Formula, Symmetry, System, Method, Remark, Result
the aqueous equilibrium [ScF2(H2O)4]⁺ ⇌ [ScF2(OH)(H2O)3] + H⁺, -, -, r²SCAN-D4/SMD//B3LYP-D4 with 12 explicit outer waters, the same calculation in ωB97M-V/SMD missed its lab check; the method's mean absolute error on like measurements is 2.6 log units, −log₁₀ Ka (T = 25 °C) 8.9
amorphous phase of Ga2O3, -, "reaction Ga-O + H2 → Ga-H + H-O of one molecule with one Ga-O bond, at one 1.78 Å bond picked for a low transition state and for a low product, with the attacked Ga bonded to 4 O, and the leaving O to 2 Ga at an angle of 140° to the bond, with the molecule beside it, before it reacts", r²SCAN+rVV10, a learned potential made the glass, q_Bader(attacked Ga) 1.94 e; Bader charge on the leaving O atom -1.29 e; net Bader charge on the reacting molecule's attacking H -0.02 e; AIM charge on the hydrogen atom being transferred 0.01 e
c-elemental silicon, -, "Pt–C defect pair (Pt_{Si}–C_{i}), net spin 0 μB at charge 0 and 1 μB at charge -1, in a metastable form at charge -1", HISS, "the same atoms are lower as another defect; the spin is unsure; from an extrapolated curve; such barriers missed their lab check, and real ones can be far lower", "classical electron-capture energy barrier from the crossing of the configuration-coordinate curves, initial charge 0 0.72 eV"
4H-carborundum, "P6_3mc, No. 186", "Cl interstitial defect (Cl_{i}), 4H polytype, charge +1, no free-carrier scattering, 1e20 defects/cm³, averaged over directions", HSE06 (partly with r²SCAN force constants) + T-matrix and Boltzmann transport, the same calculation in r2SCAN missed its lab check on dopants that give free carriers; the defect's scattering is probably a little low, lattice thermal conductivity κL at room temperature with the defect modeled as a massless force-constant perturbation 322 W/m-K